Relaxed structures from a DFT study of Ga at the coincidence interface of Mo(110) with Al-terminated α-Al2O3(0001)

They can include metastable forms and reference structures, such as a clean host or a free molecule. Learned potentials proposed many of the starting structures, and made any amorphous part.

A periodic cell (Al32GaMo69O48), relaxed in r2SCAN with the first 27 atoms held:
150
Lattice="6.3667 5.1451 0 -5.4572 7.7176 0 0.1768 0.0924 24.0714" pbc="T T T"
O 5.239 6.445 20.442
O 1.099 3.025 20.467
O 3.167 4.872 20.519
O 0.704 5.77 20.513
O -1.648 6.896 20.548
O 0.429 8.667 20.546
O -2.083 9.647 20.523
O 0.149 11.355 20.457
O -1.373 4.248 20.568
O 2.981 7.551 20.59
O -4.165 8.044 20.561
O 2.474 10.257 20.609
Al -0.515 2.808 21.089
Al 4.003 3.462 21.083
Al -3.272 6.664 21.111
Al 1.34 7.282 21.09
Mo -1.256 5.036 23.339
Mo 3.264 7.663 23.337
Mo 2.335 2.534 23.378
Mo 1.412 5.126 23.393
Mo -4.881 7.73 23.399
Mo 2.358 10.253 23.37
Mo 4.191 5.142 23.454
Mo -2.11 7.685 23.47
Mo -0.348 10.283 23.501
Mo 0.545 7.733 23.584
Mo -0.367 2.527 23.663
Mo 1.311 1.153 1.519
Mo 3.085 3.741 1.488
Mo -2.376 3.756 1.502
Mo 0.388 3.767 1.546
Mo -3.25 6.311 1.48
Mo -0.541 6.303 1.533
Mo 2.196 6.322 1.505
Mo -1.457 8.911 1.548
Mo 1.314 8.891 1.54
Mo 0.396 11.462 1.497
Mo 4.891 6.29 1.571
Mo -0.528 2.459 3.76
Mo 2.193 2.458 3.765
Mo -1.451 5.031 3.752
Mo 1.288 5.03 3.756
Mo 4.014 5.027 3.755
Mo -5.079 7.599 3.758
Mo -2.353 7.601 3.768
Mo 0.378 7.604 3.761
Mo 3.101 7.614 3.773
Mo -0.537 10.18 3.755
Mo 2.195 10.182 3.757
Mo 1.282 1.178 5.99
Mo -2.352 3.743 5.986
Mo 0.364 3.754 5.979
Mo 3.11 3.751 5.99
Mo -3.256 6.325 5.988
Mo -0.52 6.326 5.997
Mo 2.195 6.32 5.98
Mo 4.917 6.316 5.988
Mo -1.443 8.897 5.983
Mo 1.271 8.9 6.011
Mo 0.383 11.46 5.992
Mo -0.538 2.462 8.209
Mo 2.196 2.455 8.164
Mo -1.435 5.046 8.21
Mo 1.316 5.039 8.226
Mo 4.005 5.027 8.185
Mo -5.114 7.583 8.213
Mo -2.352 7.605 8.209
Mo 0.385 7.627 8.18
Mo 3.108 7.602 8.237
Mo 2.198 10.172 8.218
Mo -0.565 10.191 8.269
Mo 1.208 1.157 10.361
Mo -2.322 3.756 10.416
Mo 0.484 3.806 10.392
Mo -3.217 6.361 10.416
Mo -0.509 6.385 10.426
Mo 2.19 6.358 10.363
Mo -1.443 8.873 10.441
Mo 0.481 11.469 10.43
Mo 4.886 6.244 10.508
Mo 1.31 8.913 10.501
Ga 3.224 3.778 10.593
Mo 2.147 1.94 12.393
Mo -0.446 2.625 12.364
Mo -1.396 5.053 12.391
Mo 2.342 10.325 12.435
Al 2.988 7.675 12.845
Al 6.073 5.105 13.146
Al 1.63 4.67 13.162
Al -0.929 8.465 13.284
O 0.474 1.56 13.936
O -0.002 4.35 13.949
O 2.306 6.213 13.851
O 4.43 7.619 13.94
O 1.925 8.785 13.921
O 2.466 3.289 14.003
O -0.224 7.015 14.01
O -2.635 8.374 13.994
O 1.624 11.576 13.966
O 4.596 4.992 14.061
O -2.309 5.574 14.071
O -0.39 9.948 14.085
Al 4.076 3.501 14.913
Al -3.247 6.819 14.949
Al 1.278 7.356 14.959
Al -0.563 2.886 15.068
Al 3.793 6.192 15.239
Al 1.944 1.79 15.34
Al -0.849 5.681 15.295
Al 1.013 10.103 15.285
O 3.187 4.684 16.133
O 0.757 5.948 16.137
O 2.751 7.516 16.149
O -4.094 7.941 16.133
O 0.9 3.05 16.182
O -1.362 4.084 16.169
O 5.307 6.63 16.184
O -1.835 6.944 16.218
O 0.496 8.528 16.188
O -1.971 9.847 16.2
O 2.565 10.488 16.178
O 0.021 11.396 16.209
Al 3.413 9.079 17.043
Al 1.622 4.592 17.05
Al 6.155 5.219 17.053
Al -1.115 8.453 17.086
Al 4.1 3.473 17.549
Al -0.448 2.838 17.625
Al -3.183 6.681 17.584
Al 1.363 7.343 17.566
O 0.414 1.423 18.339
O 0.219 4.392 18.345
O 4.762 5.024 18.325
O 2.481 3.38 18.351
O -2.34 5.299 18.399
O 2.223 5.957 18.358
O -0.253 7.215 18.381
O 4.293 7.888 18.38
O -2.522 8.231 18.374
O 2.044 8.872 18.379
O -0.518 9.777 18.367
O 1.577 11.719 18.381
Al 1.912 1.762 19.396
Al -0.792 5.645 19.412
Al 3.761 6.283 19.383
Al 1.002 10.11 19.412
Al 1.652 4.523 19.628
Al 6.166 5.148 19.635
Al -1.103 8.385 19.676
Al 3.473 9.05 19.675

A periodic cell (Al32GaMo69O48), relaxed in r2SCAN with the first 27 atoms held:
150
Lattice="6.3667 5.1451 0 -5.4572 7.7176 0 0.1768 0.0924 24.0714" pbc="T T T"
O 5.239 6.445 20.442
O 1.099 3.025 20.467
O 3.167 4.872 20.519
O 0.704 5.77 20.513
O -1.648 6.896 20.548
O 0.429 8.667 20.546
O -2.083 9.647 20.523
O 0.149 11.355 20.457
O -1.373 4.248 20.568
O 2.981 7.551 20.59
O -4.165 8.044 20.561
O 2.474 10.257 20.609
Al -0.515 2.808 21.089
Al 4.003 3.462 21.083
Al -3.272 6.664 21.111
Al 1.34 7.282 21.09
Mo -1.256 5.036 23.339
Mo 3.264 7.663 23.337
Mo 2.335 2.534 23.378
Mo 1.412 5.126 23.393
Mo -4.881 7.73 23.399
Mo 2.358 10.253 23.37
Mo 4.191 5.142 23.454
Mo -2.11 7.685 23.47
Mo -0.348 10.283 23.501
Mo 0.545 7.733 23.584
Mo -0.367 2.527 23.663
Mo 1.31 1.142 1.521
Mo -2.374 3.745 1.502
Mo 3.086 3.728 1.487
Mo 0.392 3.756 1.547
Mo -3.246 6.302 1.48
Mo -0.538 6.291 1.531
Mo 2.198 6.312 1.506
Mo -1.456 8.9 1.548
Mo 1.318 8.879 1.541
Mo 0.397 11.449 1.495
Mo 4.896 6.279 1.571
Mo -0.528 2.44 3.759
Mo 2.2 2.439 3.767
Mo -1.443 5.006 3.753
Mo 1.292 5.007 3.753
Mo 4.023 5.002 3.753
Mo -5.064 7.581 3.763
Mo -2.344 7.577 3.766
Mo 0.382 7.581 3.763
Mo 3.109 7.587 3.773
Mo -0.528 10.158 3.753
Mo 2.203 10.159 3.758
Mo 1.284 1.138 5.977
Mo -2.339 3.717 5.993
Mo 0.381 3.715 5.998
Mo 3.118 3.719 5.989
Mo -3.244 6.283 5.989
Mo -0.511 6.294 5.993
Mo 2.211 6.29 5.981
Mo 4.929 6.285 5.991
Mo -1.443 8.863 5.99
Mo 1.291 8.856 6.003
Mo 0.394 11.421 5.995
Mo -0.525 2.424 8.205
Mo 2.223 2.426 8.219
Mo -1.427 4.997 8.232
Mo 1.309 5.007 8.22
Mo 4.021 4.976 8.187
Mo -5.088 7.544 8.19
Mo -2.35 7.573 8.202
Mo 0.396 7.581 8.191
Mo 3.119 7.554 8.235
Mo -0.513 10.132 8.229
Mo 2.223 10.119 8.238
Mo 1.191 1.088 10.365
Mo 0.521 3.774 10.447
Mo 4.867 6.116 10.417
Mo -3.211 6.338 10.43
Mo -0.51 6.338 10.44
Mo 2.226 6.264 10.374
Mo 0.417 11.365 10.441
Mo 3.132 3.631 10.483
Mo -2.281 3.684 10.467
Mo -1.425 8.863 10.465
Mo 1.35 8.869 10.503
Ga -0.649 2.443 12.291
Mo 2.222 1.969 12.351
Mo -1.4 5.039 12.4
Mo 2.391 10.344 12.455
Al 2.927 7.705 12.883
Al 1.606 4.67 13.182
Al 6.072 5.144 13.184
Al -0.944 8.504 13.318
O 2.274 6.237 13.85
O 0.42 1.646 13.868
O 4.395 7.653 13.926
O 2.443 3.294 14.023
O -0.019 4.46 13.997
O -0.241 7.071 14.038
O -2.664 8.415 13.998
O 1.897 8.823 13.955
O 1.624 11.607 13.952
O 4.58 5.026 14.064
O -2.33 5.615 14.057
O -0.403 9.99 14.093
Al 4.06 3.535 14.92
Al -0.563 2.931 15
Al -3.255 6.854 14.956
Al 1.259 7.38 14.983
Al 3.786 6.23 15.244
Al 1.932 1.833 15.329
Al -0.846 5.697 15.29
Al 1.003 10.123 15.292
O 3.177 4.714 16.133
O -4.111 7.978 16.115
O 0.887 3.081 16.17
O -1.376 4.099 16.159
O 0.748 5.984 16.163
O 5.307 6.661 16.167
O -1.846 6.963 16.219
O 2.741 7.537 16.155
O 0.485 8.557 16.204
O -1.98 9.871 16.206
O 2.557 10.514 16.18
O 0.014 11.423 16.209
Al 6.147 5.248 17.046
Al 3.407 9.095 17.039
Al 1.613 4.61 17.05
Al -1.127 8.471 17.088
Al -0.46 2.851 17.589
Al 4.097 3.486 17.552
Al -3.186 6.688 17.587
Al 1.355 7.352 17.575
O 0.406 1.439 18.331
O 0.214 4.399 18.343
O 4.758 5.037 18.324
O 2.478 3.39 18.351
O -2.344 5.306 18.4
O 2.219 5.967 18.365
O -0.261 7.225 18.388
O 4.29 7.896 18.376
O -2.53 8.239 18.374
O 2.041 8.882 18.382
O -0.524 9.789 18.371
O 1.573 11.73 18.379
Al 1.908 1.769 19.389
Al -0.793 5.647 19.409
Al 3.761 6.29 19.38
Al 1.001 10.114 19.41
Al 1.65 4.525 19.626
Al 6.166 5.151 19.632
Al -1.105 8.387 19.676
Al 3.473 9.051 19.672

A slab (Al32GaMo70O48), relaxed in r2SCAN with the first 27 atoms held:
151
Lattice="6.3667 5.1451 0 -5.4572 7.7176 0 0 0 35.6" pbc="T T F"
O 1.099 3.025 13.116
O 5.239 6.445 13.091
O 0.149 11.355 13.106
O -1.373 4.248 13.217
O 3.167 4.872 13.168
O 0.704 5.77 13.162
O -1.648 6.896 13.197
O 2.981 7.551 13.239
O -4.165 8.044 13.21
O 0.429 8.667 13.195
O -2.083 9.647 13.171
O 2.474 10.257 13.258
Al -0.515 2.808 13.738
Al 4.003 3.462 13.732
Al 1.34 7.282 13.739
Al -3.272 6.664 13.76
Mo 2.335 2.534 16.026
Mo -1.256 5.036 15.988
Mo 1.412 5.126 16.042
Mo -4.881 7.73 16.048
Mo 3.264 7.663 15.986
Mo 2.358 10.253 16.019
Mo 4.191 5.142 16.103
Mo -2.11 7.685 16.119
Mo 0.545 7.733 16.233
Mo -0.348 10.283 16.15
Mo -0.367 2.527 16.312
Al 1.684 4.624 6.51
Al 6.235 5.263 6.5
Al -1.048 8.481 6.503
Al 3.498 9.127 6.514
O 2.569 3.195 6.646
O 0.497 1.675 6.664
O 0.028 4.401 6.686
O 4.578 5.043 6.675
O -2.232 5.535 6.676
O 2.314 6.181 6.669
O -0.164 7.057 6.665
O 4.385 7.702 6.653
O -2.702 8.254 6.683
O 1.844 8.899 6.693
O -0.41 10.033 6.669
O 1.659 11.553 6.659
Al 4.071 3.538 7.548
Al -0.479 2.894 7.553
Al -3.207 6.753 7.562
Al 1.34 7.395 7.566
Al 1.954 1.799 7.813
Al -0.776 5.657 7.824
Al 3.773 6.303 7.813
Al 1.044 10.157 7.825
O 0.932 3.061 8.835
O -1.36 4.055 8.811
O 3.187 4.698 8.788
O 0.764 5.971 8.831
O 5.309 6.618 8.82
O -4.088 7.907 8.801
O 0.461 8.551 8.822
O -1.965 9.823 8.826
O 2.582 10.464 8.842
O 0.022 11.415 8.839
O -1.801 6.913 8.855
O 2.75 7.563 8.853
Al 1.613 4.588 9.694
Al 6.155 5.235 9.693
Al -1.127 8.442 9.715
Al 3.429 9.085 9.72
Al -0.458 2.836 10.157
Al 4.092 3.468 10.153
Al -3.196 6.685 10.169
Al 1.35 7.338 10.168
O 0.399 1.43 10.992
O 2.493 3.373 11.015
O 0.217 4.382 11.002
O 4.761 5.015 10.982
O 2.218 5.961 11.027
O -0.249 7.217 11.05
O 4.309 7.889 11.043
O -2.524 8.224 11.027
O -0.529 9.782 11.023
O 1.581 11.708 11.044
O -2.35 5.306 11.06
O 2.038 8.868 11.052
Al 1.915 1.78 11.989
Al -0.788 5.644 12.014
Al 3.77 6.29 11.987
Al 1.005 10.122 12.015
Al 1.652 4.527 12.254
Al 6.171 5.154 12.259
Al -1.102 8.386 12.297
Al 3.473 9.05 12.308
Mo 1.487 1.242 18.243
Mo -2.199 3.844 18.224
Mo 3.262 3.831 18.205
Mo -3.074 6.4 18.199
Mo 2.374 6.409 18.224
Mo 0.569 11.549 18.218
Mo 0.565 3.854 18.264
Mo -0.365 6.392 18.252
Mo 5.074 6.381 18.288
Mo -1.282 8.999 18.265
Mo 1.492 8.978 18.256
Mo -0.355 2.546 20.479
Mo 2.374 2.545 20.485
Mo -1.272 5.114 20.468
Mo 1.464 5.112 20.474
Mo 4.191 5.115 20.478
Mo -4.893 7.69 20.48
Mo -2.173 7.687 20.485
Mo 0.555 7.688 20.482
Mo 3.28 7.694 20.487
Mo -0.358 10.269 20.466
Mo 2.375 10.268 20.475
Mo 1.452 1.257 22.703
Mo -2.168 3.823 22.703
Mo 0.556 3.834 22.707
Mo 3.289 3.833 22.713
Mo -3.077 6.4 22.696
Mo -0.345 6.404 22.702
Mo 2.372 6.403 22.708
Mo 5.101 6.399 22.708
Mo -1.275 8.981 22.714
Mo 1.454 8.974 22.711
Mo 0.563 11.545 22.708
Mo -0.353 2.541 24.946
Mo -1.261 5.111 24.926
Mo 4.189 5.111 24.915
Mo -4.91 7.674 24.926
Mo -2.154 7.712 24.902
Mo 0.554 7.699 24.916
Mo 3.279 7.663 24.944
Mo 2.38 10.238 24.913
Mo 2.365 2.55 24.955
Mo 1.47 5.138 24.956
Mo -0.353 10.275 24.956
Mo -3.085 6.41 27.066
Mo 2.361 6.405 27.071
Mo 5.14 6.396 27.137
Mo -1.235 8.99 27.131
Mo 1.478 8.976 27.141
Mo 0.541 11.526 27.108
Mo 1.485 1.248 27.209
Mo -2.204 3.809 27.203
Mo 3.262 3.808 27.151
Mo 0.527 3.855 27.194
Mo -0.377 6.433 27.164
Mo -0.301 2.555 29.114
Mo 2.23 2.594 29.118
Mo -1.362 5.113 29.115
Mo 2.518 10.509 29.064
Ga -2.358 7.745 29.288

A slab (Al32GaMo69O48), relaxed in r2SCAN with the first 27 atoms held:
150
Lattice="6.3667 5.1451 0 -5.4572 7.7176 0 0 0 35.6" pbc="T T F"
O 1.099 3.025 13.116
O 5.239 6.445 13.091
O 0.149 11.355 13.106
O -1.373 4.248 13.217
O 3.167 4.872 13.168
O 0.704 5.77 13.162
O -1.648 6.896 13.197
O 2.981 7.551 13.239
O -4.165 8.044 13.21
O 0.429 8.667 13.195
O -2.083 9.647 13.171
O 2.474 10.257 13.258
Al -0.515 2.808 13.738
Al 4.003 3.462 13.732
Al 1.34 7.282 13.739
Al -3.272 6.664 13.76
Mo 2.335 2.534 16.026
Mo -1.256 5.036 15.988
Mo 1.412 5.126 16.042
Mo -4.881 7.73 16.048
Mo 3.264 7.663 15.986
Mo 2.358 10.253 16.019
Mo 4.191 5.142 16.103
Mo -2.11 7.685 16.119
Mo 0.545 7.733 16.233
Mo -0.348 10.283 16.15
Mo -0.367 2.527 16.312
Al 1.685 4.624 6.51
Al 6.235 5.263 6.5
Al -1.048 8.481 6.503
Al 3.499 9.127 6.514
O 2.569 3.195 6.646
O 0.497 1.674 6.664
O 0.028 4.401 6.686
O 4.578 5.042 6.675
O -2.232 5.535 6.676
O 2.314 6.181 6.669
O -0.164 7.057 6.665
O 4.385 7.702 6.653
O -2.702 8.254 6.683
O 1.844 8.899 6.694
O -0.41 10.032 6.669
O 1.659 11.553 6.659
Al 4.071 3.538 7.548
Al -0.478 2.894 7.553
Al -3.207 6.753 7.562
Al 1.34 7.395 7.565
Al 1.954 1.799 7.814
Al -0.776 5.657 7.825
Al 3.773 6.303 7.813
Al 1.044 10.157 7.826
O 0.932 3.06 8.835
O -1.36 4.055 8.811
O 3.187 4.698 8.788
O 0.764 5.971 8.831
O 5.309 6.617 8.82
O -4.088 7.906 8.801
O 0.462 8.551 8.822
O -1.965 9.823 8.826
O 2.582 10.464 8.842
O 0.022 11.415 8.839
O -1.8 6.913 8.855
O 2.75 7.563 8.853
Al 1.613 4.587 9.694
Al 6.155 5.234 9.693
Al -1.126 8.442 9.715
Al 3.43 9.084 9.72
Al -0.458 2.836 10.157
Al 4.092 3.468 10.153
Al -3.196 6.685 10.169
Al 1.35 7.338 10.168
O 0.399 1.43 10.992
O 2.493 3.373 11.015
O 0.218 4.381 11.002
O 4.761 5.015 10.982
O 2.218 5.961 11.027
O -0.249 7.217 11.05
O 4.309 7.889 11.043
O -2.524 8.224 11.027
O -0.529 9.782 11.023
O 1.581 11.708 11.044
O -2.349 5.306 11.06
O 2.038 8.868 11.052
Al 1.915 1.779 11.99
Al -0.788 5.644 12.014
Al 3.77 6.29 11.988
Al 1.005 10.122 12.015
Al 1.652 4.527 12.254
Al 6.171 5.154 12.259
Al -1.102 8.386 12.297
Al 3.473 9.05 12.307
Mo 1.485 1.243 18.242
Mo -2.203 3.846 18.227
Mo 3.26 3.833 18.207
Mo -3.074 6.404 18.199
Mo 2.372 6.411 18.224
Mo 0.568 11.548 18.219
Mo 0.563 3.855 18.263
Mo -0.364 6.393 18.252
Mo 5.073 6.381 18.285
Mo -1.284 9.002 18.265
Mo 1.491 8.981 18.255
Mo -0.355 2.55 20.479
Mo 2.369 2.547 20.487
Mo -1.275 5.121 20.466
Mo 1.464 5.12 20.48
Mo 4.191 5.116 20.472
Mo -4.897 7.691 20.483
Mo -2.177 7.688 20.485
Mo 0.551 7.695 20.478
Mo 3.282 7.698 20.48
Mo -0.361 10.271 20.465
Mo 2.371 10.269 20.479
Mo 1.452 1.261 22.702
Mo -2.169 3.835 22.708
Mo 0.547 3.838 22.709
Mo 3.292 3.837 22.71
Mo -3.076 6.41 22.705
Mo -0.352 6.41 22.706
Mo 2.369 6.4 22.692
Mo 5.094 6.404 22.715
Mo -1.281 8.985 22.718
Mo 1.46 8.985 22.706
Mo 0.56 11.55 22.71
Mo -0.35 2.55 24.94
Mo 2.348 2.569 24.95
Mo -1.266 5.123 24.935
Mo 1.482 5.141 24.932
Mo 4.194 5.115 24.907
Mo -4.908 7.676 24.939
Mo -2.172 7.72 24.922
Mo 0.545 7.69 24.899
Mo 3.276 7.678 24.942
Mo 2.378 10.271 24.922
Mo -0.358 10.271 24.96
Mo -2.251 3.756 27.126
Mo 3.23 3.823 27.136
Mo 2.366 6.394 27.076
Mo 5.137 6.397 27.137
Mo -0.32 6.491 27.066
Mo -1.262 8.98 27.116
Mo 1.455 8.988 27.111
Mo 1.481 1.252 27.17
Mo 0.486 3.903 27.222
Mo -3.048 6.376 27.186
Mo 0.583 11.569 27.161
Mo 2.362 10.204 28.957
Mo 2.213 2.518 29.058
Mo -0.238 2.577 29.107
Ga -1.257 5.111 29.164

A slab (Al32GaMo70O48), relaxed in r2SCAN with the first 27 atoms held:
151
Lattice="6.3667 5.1451 0 -5.4572 7.7176 0 0 0 35.6" pbc="T T F"
O 1.099 3.025 13.116
O 5.239 6.445 13.091
O 0.149 11.355 13.106
O -1.373 4.248 13.217
O 3.167 4.872 13.168
O 0.704 5.77 13.162
O -1.648 6.896 13.197
O 2.981 7.551 13.239
O -4.165 8.044 13.21
O 0.429 8.667 13.195
O -2.083 9.647 13.171
O 2.474 10.257 13.258
Al -0.515 2.808 13.738
Al 4.003 3.462 13.732
Al 1.34 7.282 13.739
Al -3.272 6.664 13.76
Mo 2.335 2.534 16.026
Mo -1.256 5.036 15.988
Mo 1.412 5.126 16.042
Mo -4.881 7.73 16.048
Mo 3.264 7.663 15.986
Mo 2.358 10.253 16.019
Mo 4.191 5.142 16.103
Mo -2.11 7.685 16.119
Mo 0.545 7.733 16.233
Mo -0.348 10.283 16.15
Mo -0.367 2.527 16.312
Al 1.684 4.623 6.509
Al 6.235 5.263 6.5
Al -1.047 8.48 6.504
Al 3.499 9.126 6.514
O 2.569 3.195 6.647
O 0.497 1.673 6.665
O 0.028 4.4 6.687
O 4.578 5.042 6.676
O -2.232 5.534 6.677
O 2.314 6.18 6.67
O -0.163 7.056 6.666
O 4.385 7.701 6.653
O -2.702 8.253 6.684
O 1.844 8.898 6.694
O -0.41 10.032 6.67
O 1.659 11.553 6.66
Al 4.071 3.538 7.548
Al -0.478 2.893 7.554
Al -3.206 6.752 7.564
Al 1.34 7.395 7.567
Al 1.955 1.799 7.815
Al -0.776 5.656 7.827
Al 3.773 6.302 7.814
Al 1.045 10.157 7.827
O 0.933 3.06 8.835
O -1.359 4.054 8.812
O 3.189 4.697 8.79
O 0.764 5.971 8.833
O 5.309 6.617 8.821
O -4.087 7.906 8.803
O 0.462 8.55 8.824
O -1.965 9.822 8.827
O 2.583 10.464 8.844
O 0.023 11.414 8.84
O -1.8 6.912 8.857
O 2.751 7.562 8.854
Al 1.613 4.587 9.695
Al 6.155 5.234 9.694
Al -1.126 8.442 9.716
Al 3.43 9.084 9.721
Al -0.458 2.836 10.158
Al 4.092 3.468 10.153
Al -3.196 6.685 10.17
Al 1.35 7.337 10.169
O 0.399 1.429 10.993
O 2.493 3.373 11.016
O 0.218 4.381 11.003
O 4.762 5.015 10.982
O 2.218 5.961 11.028
O 4.31 7.889 11.044
O -2.524 8.224 11.028
O -0.528 9.782 11.024
O 1.581 11.708 11.045
O -2.349 5.306 11.061
O -0.249 7.216 11.05
O 2.039 8.868 11.053
Al 1.915 1.78 11.989
Al -0.787 5.644 12.015
Al 3.771 6.29 11.988
Al 1.005 10.123 12.015
Al 1.652 4.528 12.255
Al 6.171 5.154 12.26
Al -1.101 8.386 12.298
Al 3.473 9.05 12.308
Mo 1.484 1.245 18.242
Mo -2.203 3.848 18.224
Mo 3.259 3.834 18.205
Mo -3.077 6.404 18.2
Mo 2.37 6.412 18.225
Mo 0.566 11.552 18.218
Mo 0.561 3.856 18.264
Mo -0.367 6.395 18.251
Mo 5.07 6.385 18.287
Mo -1.285 9.002 18.266
Mo 1.489 8.982 18.256
Mo -0.359 2.552 20.476
Mo 2.368 2.551 20.484
Mo -1.281 5.121 20.466
Mo 1.459 5.12 20.476
Mo 4.185 5.12 20.476
Mo -4.902 7.693 20.479
Mo -2.179 7.693 20.485
Mo 0.549 7.694 20.484
Mo 3.274 7.701 20.487
Mo -0.364 10.273 20.464
Mo 2.365 10.273 20.476
Mo 1.445 1.264 22.702
Mo -2.183 3.834 22.703
Mo 0.544 3.844 22.704
Mo 3.285 3.839 22.71
Mo -3.083 6.411 22.703
Mo -0.353 6.416 22.705
Mo 2.364 6.409 22.697
Mo 5.086 6.406 22.707
Mo -1.285 8.989 22.713
Mo 1.445 8.987 22.714
Mo 0.557 11.55 22.71
Mo -0.363 2.557 24.934
Mo 2.36 2.561 24.943
Mo -1.277 5.122 24.933
Mo 1.478 5.14 24.945
Mo 4.188 5.131 24.9
Mo -4.92 7.691 24.919
Mo -2.177 7.705 24.919
Mo 0.539 7.692 24.9
Mo 3.249 7.685 24.947
Mo 2.367 10.264 24.941
Mo -0.366 10.272 24.953
Mo -0.392 6.375 27.114
Mo 2.362 6.413 27.082
Mo 5.118 6.45 27.114
Mo -1.31 8.914 27.109
Mo 0.577 11.625 27.108
Mo 1.484 1.268 27.184
Mo -2.196 3.822 27.187
Mo 3.279 3.835 27.174
Mo 0.555 3.858 27.186
Mo -3.125 6.412 27.185
Mo 1.446 8.988 27.177
Mo -0.365 2.648 29.104
Mo 2.326 2.565 29.061
Mo -1.277 5.033 29.103
Mo 2.395 10.264 29.06
Ga -0.368 10.268 29.176
